DFT results

At the HSE level, the neutral point defect Mg$_{i}$ in Mg$_3$CdZn$_2$O$_6$ (magnesium cadmium zinc oxide) [No. 21] (24-atom cell) shows a computed widest gap near the Fermi level of 1.761 eV and a computed gap between filled and empty levels of 1.761 eV.
At the optB88-vdW level, PtGe$_2$ (platinum germanide) [No. 225] shows an energy of formation of -0.2 eV/atom.
According to TASK, the neutral point defect V$_{Sb}$ (5-fold site) in La$_2$PdNi$_4$Sb$_3$ (lanthanum palladium nickel antimonide) [No. 115] (30-atom cell) has a density of states within about 0.4 eV of the Fermi level of 0.648 states/eV per atom.
At the r²SCAN level, WMo2AlN4 [P3m1] shows a lattice constant a of 2.971 Å and a lattice constant c of 11.94 Å.
At the GGA-PBEsol level, NaPdO$_6$I [No. 149] shows a static permittivity of 9.
At the rev-vdW-DF2 level, the point defect Sb$_{Ta}$ in hexagonal Ta$_2$N [No. 162] (1 in 18) (remark: doubtful: it includes the strain energy of another functional's geometry) shows a substitution energy of 4.7 eV.
At the r²SCAN level, the point defect Cu$_{Zn}$ in stannite Ag$_2$ZnSnTe$_4$ (1 in 4) shows a lattice constant a of 6.236 Å, a lattice constant c of 13.09 Å, a mean distance from the doped site to its 4 nearest neighbours of 2.583 Å and a change in volume per atom of -1.110 %.
According to GGA-PBEsol, the neutral point defect Y$_{In}$ in InYAl$_2$N$_4$ (indium yttrium aluminum nitride) [No. 156] (under +3% of biaxial strain in the (0001) plane (on the ordered crystal's own axes), 32-atom cell, from the pure elements) has a defect formation energy of -2.9 eV.
At the rev-vdW-DF2 level, As2SSe2 [R-3m] (remark: without LO-TO splitting) shows a top optical phonon of 257 cm-1.
At the PET-OMat-S (machine-learned potential) level, Ru$_2$CoNi$_3$ intermetallic [No. 156] shows a volume of 12 Å³/atom.
According to HSE, the (11$\bar{2}$0) surface of AuSnBi intermetallic [No. 156] (10.5 Å film) has a density of states within about 0.2 eV of the Fermi level of 0.326 states/eV per atom.
According to MACE-MPA-0 (machine-learned potential), a neutral Pt-on-Hf antisite in HfPt2Ag [P4/mmm] (32-atom cell, from the pure elements) has a defect formation energy of 2.9 eV.